DFT results

Mg2ScAu (F-43m); HSE06 hybrid DFT; B0: 71 GPa
BaCaOS (P63mc); PBEsol+U; static relative permittivity: 10
MgSnN2 (I-42d); PET-OMAD-S (machine-learned potential); C44: 88.61 GPa; Poisson's ratio νH in the Hill approximation: 0.298; longitudinal sound velocity vl (polycrystalline): 6.333 km s⁻¹; transverse elastic wave velocity in the polycrystal: 3.399 km s⁻¹; elastic Debye temperature θD: 469.4 K
chromium cadmium indium fluoride (CrCdInF6) (P312); CAM-B3LYP; max. atomic spin moment ms: 2.840 μB
K4SSe (C2/m); rVV10; volumetric mass density: 2.466 g/cc; average nearest-neighbor distance ⟨dNN⟩: 3.040 Å; lattice constant a: 10.48 Å; cell parameter along the b axis: 4.360 Å; cell parameter along the c axis: 8.722 Å; β (conventional cell): 115.3 degrees
Pd2Se2IBr3 (Pm); rev-vdW-DF2; lowest zone-center optical phonon frequency (negative if imaginary): -27.97 cm⁻¹
BaCaIrAgN (Imma), (001)-plane biaxial strain: -0.5%; BEEF-vdW; DOS near EF (about ±0.2 eV): 0.444 states/eV per atom; total energy per atom referenced to zero strain: 0.666 meV/atom; average in-plane normal stress (+ tensile, − compressive): -0.911 GPa
hafnium niobium carbide (HfNbC2) (R3m), keeping the TiNbC2 lattice; DFT (PBEsol); calculated band gap: 0.0 eV
barium copper silver germanide (Ba2CuAgGe6) (Amm2); rev-vdW-DF2; DOS near EF (about ±0.2 eV): 0.277 states/eV per atom
SrBiBS4 (C2/m), +2.4% biaxial strain in the (100) plane; MACE-MPA-0 (machine-learned potential); average volume per atom: 25 A^3/atom
CdI2-type silicon(IV) sulfide (P-3m1), +3% equibiaxial strain in (0001), other strain components zero; HSE06+D3; calculated Eg^dir: 2.820 eV; total energy per atom referenced to zero strain: 24.49 meV/atom; average in-plane normal stress (+ tensile, − compressive): 6.759 GPa
barium hafnium zirconium oxide (Ba2HfZrO6) (P4/mmm), (001)-plane biaxial strain: -0.8%; PET-OMat-S (machine-learned potential); direction-averaged lattice contribution to the thermal conductivity at 300 K: 5.776 W/m-K; basal-plane (⊥ c) lattice thermal conductivity at T = 300 K: 5.594 W/m-K; κL,c(300 K): 6.140 W/m-K; lattice thermal conductivity (κxx + κyy + κzz)/3 at 300 K with one isotope per element: 5.802 W/m-K